Calculated properties

| Formula | Space group | Case | Functional | Theoretical band gap [eV] |
|---|---|---|---|---|
| Ag8SF6 | R-3, #148 | - | PBEsol+D3(BJ) | 0.00 |
| Ti3Ir2NiAl3 | P-62m, #189 | +3% (0001) biaxial strain | DFT-HSE06 | 0.00 |
| Hf3TiN3 | R3m, #160 | - | HSEsol | 0.00 |
| Cs3RbMg4Bi4 | I4mm | - | DFT-HSE06 | 0.96 |
| Mg3Zn4O7 | R3m, #160 | +3% (0001) biaxial strain | HISS | 3.81 |
| W3MoSe8 | P-6m2, #187 | -1.2% (0001) biaxial strain | r2SCAN+rVV10 | 1.09 |
| HfVSi2O7 | C2, #5 | P = 3 GPa | HISS | 4.37 |
| LaNiCuGa | R3m, #160 | -3% strain applied along the [1-100] axis | DFT-PBEsol | 0.00 |